Computed values

Crystal & Symmetry & System & Method & Remark & Result \\
\hline
amorphous mixed oxide of indium, gallium and zinc in the atomic proportions 4:1:1 & - & O atom (bonded to 2 In and 2 Ga; 3.16 Å from the defect) at an O vacancy (charge +2; the missing O was bonded to 2 In and 2 Ga; nearest metals Ga at 2.2 Å, In at 2.3 Å, In at 2.5 Å, Ga at 2.8 Å and Zn at 3.3 Å) & HSE06 on r2SCAN geometries & such values missed their lab check; a learned potential made the glass; includes a lasting rearrangement of the glass & ¹⁷O QCC (C_Q) -1.85 MHz \\
amorphous InGaZnO4 (cooled at 3 K/ps) & - & Ga atom (bonded to 4 O; 2.74 Å from the defect) at an O vacancy holding two H (charge +2; as one H on metal and a hydroxyl; the missing O was bonded to 2 In, 1 Ga and 1 Zn; nearest metals Ga at 1.9 Å, Zn at 2.1 Å, In at 2.3 Å, In at 2.5 Å and Zn at 3.3 Å) & LAK on r2SCAN geometries & such values missed their lab check; a learned potential made the glass & ⁷¹Ga quadrupolar coupling constant C_Q 14.8 MHz \\
sp²-bonded amorphous BN with a single Li interstitial & - & charge state +1, E_F at midgap, averaged over the lowest-energy site of each cell & DD-PBE0 on r2SCAN geometries & not checked against measurements; the glass is a bond-switching model; the glass settled further in some cells & solution energy relative to a free Li atom -3.46 eV \\
wurtzite GaN & No. 186 & interstitial magnesium atom, charge state +2, free-carrier scattering neglected, defect concentration 1 × 10²⁰ cm⁻³, directionally averaged & r2SCAN + T-matrix and Boltzmann transport & this method missed its lab check on dopants that give free carriers; the defect's scattering is probably a little low & LTC at room temperature with the defect modelled as massless and altering only the interatomic force constants 124 W/m-K \\
a-Al2O3 slab with 7.2 surface OH per nm² & - & reaction O-H* + Ti(NMe2)4 → O-Ti(NMe2)3* + HNMe2 (Ti(NMe2)4 = tetrakis(dimethylamido)titanium), lateral cell area 1.11 nm², under 10 Pa of gas & transition-state theory on ωB97M-V//r2SCAN+rVV10 & r2SCAN+rVV10 missed its lab check on sticking probabilities; one patch of a glass that a learned potential made; other bonds change too; the slab has a lower form & activation energy of the reaction from the adsorbed state, from the local Arrhenius slope at 250 °C 0.38 eV; log10 k_fwd (k_fwd in s⁻¹, adsorbed reactant) at 250 °C 7.8; base-10 logarithm of the reverse rate coefficient in s⁻¹ at 250 °C 10.8; log10 of the reactive sticking coefficient at 250 °C -0.2 \\
the reaction CN* → C* + N* on Al/Ni-terminated NiAl(110) & - & - & harmonic transition-state theory on r2SCAN+rVV10//rev-vdW-DF2 & the same calculation in rev-vdW-DF2 missed its lab check on barriers & log10(k_f/s⁻¹) at 200 °C -8.8; log10(k_f/s⁻¹) at 300 °C -5.1; log10(k_f/s⁻¹) at 400 °C -2.5; 300 °C reverse rate constant per site at unit coverages, log10(k/s⁻¹) -3.6 \\
Ba dopant on the Hf site at the 180° (010) domain wall in orthorhombic Pca2_1 Hf0.5Zr0.5O2 & - & tetragonal mode flipped at the wall with zero polar-layer shift (local Pbca stacking), (001)-layered cations, defect charge -2, located at (0, 0, 0) of the nonpolar prototype cell, areal defect density 1/(53 Å²) & PBEsol on r2SCAN+rVV10 geometries & not checked against measurements; uncorrected for its images' field, which can attract the wall & binding energy of the defect to the domain wall, positive for attraction 0.158 eV; magnitude of the defect energy difference between the two domains 0.000 eV \\
amorphous indium zinc oxide with an atomic In:Zn ratio of 1:5 & - & In atom (bonded to 5 O at 2.11 to 2.29 Å), defect-free quenched configuration #2 & HSE06 on r2SCAN geometries & such values missed their lab check, which had only other elements; a learned potential made the glass & ¹¹⁵In NMR quadrupolar coupling parameter C_Q 170 MHz \\
beta-N4Si3 & No. 176 & platinum substitutional on silicon, charge -3, spin 1/2, about C1 symmetry, nucleus: N with 3 Si at 1.70 to 1.82 Å, 3.02 Å from the atom with the most spin & PBEsol on HSE06 geometries & - & isotropic ¹⁴N hfcc 4.12 MHz; axial part b of the ¹⁴N hyperfine interaction (A∥ = a_iso + 2b) 0.61 MHz; ¹⁴N quadrupole coupling constant e²qQ/h -1.88 MHz; net spin within the atom's Voronoi cell 0.013 electrons \\
gaseous MnH(CO)⁻ & - & quartet, anion of: carbonylhydridomanganese & ωB97M-V//ωB97X-D3(BJ) & spin-contaminated & spin-state splitting E_sextet − E_quartet (no ZPE) 0.35 eV \\
aqueous oxidation of the Si-Si bond of SiH(OSiH3)(SiH3)-SiH3 (a cluster model of silicon's native oxide) by H2O2 & - & 1 M etchant, +3 explicit H2O, multi-step oxidation & LC-ωPBE-D3(BJ)/SMD//B3LYP-D4 & this method missed its lab check; the change with temperature is unreliable & common logarithm of the transition-state theory (TST) rate per bond per second in 1 molar etchant at 80 °C -4.2 \\
delta-YH2 & Fm-3m & - & RPBE + Boltzmann transport with electron-phonon scattering & the same calculation in r2SCAN missed its lab check on Hall coefficients for a constant mean free path & low-field Hall coefficient R_0 at T = 295 K 0.129 ×10⁻¹⁰ m³/C; phonon-limited μ_H(295 K) 0.85 cm2/V·s \\